DFT results

r2SCAN+rVV10 run on amorphous Si2N2O with 1.7 NH2, 3.4 OH and 3.4 NH per nm², etch step (*N)(*O)2Si(NH2) + HF(g) + HF(g) → (*N)(*O)SiF(NH2) + *OH + HF(g) (HF breaking the Si-O back bond, with a second HF as the proton's relay), at the Si that starts bonded to O at 1.63, O at 1.64, N at 1.71 and N at 1.72 Å, whose 1.63 Å bond breaks, 1.18 nm² cell (remark: its edge-sharing tetrahedra may be unusually reactive; one patch of a glass that a learned potential made; one site of one small amorphous model; the surface is metastable, as it has a lower form) finished: equilibrium length of the product's new Si-F bond = 1.60 Å, equilibrium length of the product's new O-H bond = 0.97 Å
r2SCAN+rVV10 run on amorphous SiO2 surface with 4.1 fluorine atoms per square nanometer, etch step (*O)2SiF2 + NF3(g) → (*O)SiF3 + *ONF2 (NF3 breaking the Si-O back bond), at the silicon atom that originally has 1.56 and 1.58 Å Si-F bonds and 1.60 and 1.61 Å Si-O bonds, losing the 1.61 Å bond, 1.45 nm² per cell (remark: one patch of a glass that a learned potential made; one site of one small amorphous model; the surface is metastable, as it has a lower form) finished: equilibrium length of the product's new Si-F bond = 1.57 Å, equilibrium length of the product's new O-N bond = 1.40 Å
r2SCAN+rVV10 run on H/Si(100)-(2×1) with H-Si-Si-H dimers, etch step (*Si)2(*SiH)Si• + ClF3(g) → (*Si)2(*SiH)SiF + ClF2(g) (the dangling bond taking F from ClF3), 1.18 nm² supercell (remark: a structure isn't fully relaxed) finished: equilibrium length of the product's new Si-F bond = 1.62 Å